Within HSE06, a defect pair of substitutional sulfur on the oxygen site and substitutional carbon on the oxygen site in low quartz (SiO2) (charge +1, spin 1/2, about C1 symmetry, nucleus: S with 1 C at 1.76 Å and 2 Si at 2.18 to 2.27 Å, part of the defect, 1.76 Å from the atom with the most spin) (remark: the isotropic part lacks core polarization) is found to have a principal ³³S hyperfine value (smallest in size) of 17.5 MHz, a principal ³³S hyperfine value (middle in size) of 22.2 MHz and a principal ³³S hyperfine value (largest in size) of 47.4 MHz.
A defect pair of substitutional sulfur on the arsenic site and substitutional oxygen on the arsenic site in ZB GaAs (charge +1, spin 1/2, about Cs symmetry, nucleus: S with 4 Ga at 2.44 to 2.50 Å, part of the defect, 2.5 Å from the atom with the most spin) was studied in HSE06 (remark: this charge is never the stable one; the isotropic part lacks core polarization), where its principal ³³S hyperfine value (smallest in size) equals 20.6 MHz, its principal ³³S hyperfine value (middle in size) equals 21.1 MHz and its principal ³³S hyperfine value (largest in size) equals 35.4 MHz.